Crystal	Symmetry	System	Theory	Remark	Result	expt.
HfPt3Se4Te4	No. 156	-	LDA	doubtful: it includes the strain energy of another functional's geometry	E_form -0.5 eV/atom	-
MgPbSeTe (11-20)	No. 160	8.5 Å slab	r2SCAN	doubtful: it includes the strain energy of another functional's geometry	E_surf 0.3 J/m2	-
GeSe2	No. 164	-	rev-vdW-DF2	-	E_form -0.1 eV/atom	GeSe2 (phase not stated): formation enthalpy = -93.2 kJ/mol (single crystal, 298.15 K, mean of two discrepant calorimetric methods, uncertainty 12 kJ/mol, fluorine combustion)
bcc W	-	-	AM05	-	near-Fermi-level density of states (DOS, window half-width ≈ 0.4 eV) 0.476 states/eV per atom	-
wurtzite BP	No. 186	Si on the P site, site fraction 1/18	SCAN	doubtful: it includes the strain energy of another functional's geometry	substitution energy 1.9 eV	-
As2Sb2Se3Te3	No. 8	neutral Te monovacancy (site 2 of 3), 30 atoms per supercell, pure elements as reference	r2SCAN+rVV10	doubtful: it includes the strain energy of another functional's geometry	formation enthalpy 1.2 eV	-
Al2As2GaSb (11-20)	No. 156	6.3 Å slab	PBE	-	avg. NN distance rNN 2.513 Å; z_max − z_min of the slab's atomic positions 5.009 Å; shortest interatomic distance d_min 2.462 Å	-
P2Zr (010)	No. 62	5.3 Å slab	PBE	-	valence band maximum below the vacuum level 4.2 eV	-
AlGaIn2O6	No. 187	neutral Ga-on-In antisite, 30 atoms per supercell, pure elements as reference	PBE+D3(BJ)	doubtful: it includes the strain energy of another functional's geometry	formation enthalpy -0.7 eV	-
B2CNi2Y (100)	No. 139	3.5 Å slab	PBE	-	near-Fermi-level density of states (DOS, window half-width ≈ 0.2 eV) 0.551 states/eV per atom	-
Hf2O8TiZr	No. 25	neutral Cu at an interstitial site, 24 atoms per supercell, pure elements as reference	MACE-MPA-0 (machine-learned potential)	-	formation enthalpy 2.3 eV	-
rutile SnO2	P42/mnm	(100) surface, 12.1 Å film	HSE06	-	theoretical Eg^dir 2.874 eV	SnO2 (P42/mnm): band gap = 3.5 eV (n-type electrode)
SeSr	No. 225	neutral Sr monovacancy, simulation box of 32 atoms	LDA	doubtful: the moment doesn't fit the electron count, so bands are partly filled on this k-mesh	net μ_spin per cell 1.18 Bohr magnetons; maximum spin magnetic moment on a single atom 0.086 Bohr magnetons	-
rock-salt HoS	-	-	PBE	-	net magnetic moment μ 1.7 μB per atom	-
SnSeS	Imma	-	r2SCAN	-	E_form -0.5 eV/atom	-
OZn (100)	No. 136	8.3 Å slab	WC	-	electron affinity 4.1 eV	OZn (P63mc): electron affinity = 4.35 eV (approximate)